Within one-shot HSE06 on r2SCAN+rVV10 orbitals and geometries, a substrate-free Hf0.5Zr0.5O2 film 8 cation layers thick, cut parallel to the (110) plane of the tetragonal P42/nmc crystal (indexed on a 3.6 × 3.6 × 5.2 Å cell, Hf and Zr in alternate planes, in-plane lattice relaxed, with areas as cut, bare) (remark: not checked against measurements; the k-mesh can miss a band edge) is found to have an IP (average of both sides) of 8.41 eV, an EA (average of both surfaces) of 3.16 eV and a calculated band gap (counting any surface states) of 5.3 eV.
an isolated slab with 5 metal-atom layers built from bulk P21/c ZrO2 in the (111) orientation (each surface carrying 1 added NH3 per 49 Å²) was studied in r2SCAN+rVV10 (remark: not checked against measurements; sensitive to the arrangement of H; the k-mesh can miss a band edge), where its IP (average of both sides) equals 6.03 eV, its EA (average of both surfaces) equals 1.75 eV and its calculated band gap (counting any surface states) equals 4.3 eV.